Simulation summary

transition-state theory on RPBE with r2SCAN+rVV10's prefactor run on single Mo atom adsorbed at the B step edge (triangular microfacet) of Re(0001) (remark: the same calculation in r2SCAN+rVV10 missed its lab check on barriers) finished: hopping rate per path for step descent at 25 °C = 7.9e-10 s⁻¹, hopping rate per path for step descent at 100 °C = 1.8e-05 s⁻¹, hopping rate per path for step descent at 250 °C = 1.7 s⁻¹, hopping rate per path for step descent at 400 °C = 980 s⁻¹
transition-state theory on r2SCAN+rVV10 run on isolated Sb adatom at the A step of stepped Al(111) (square microfacet) (remark: this method missed its lab check on barriers) finished: hopping rate per path for step descent at 25 °C = 4400 s⁻¹, hopping rate per path for step descent at 100 °C = 240000 s⁻¹, hopping rate per path for step descent at 250 °C = 2.3e+07 s⁻¹, hopping rate per path for step descent at 400 °C = 2.9e+08 s⁻¹
transition-state theory on PBEsol with r2SCAN+rVV10's prefactor run on single Ni adatom at a close-packed step on vicinal Pt(100) (remark: the same calculation in r2SCAN+rVV10 missed its lab check on barriers) finished: hopping rate per path for step descent at 25 °C = 6.9e-08 s⁻¹, hopping rate per path for step descent at 100 °C = 0.00065 s⁻¹, hopping rate per path for step descent at 250 °C = 22 s⁻¹, hopping rate per path for step descent at 400 °C = 7100 s⁻¹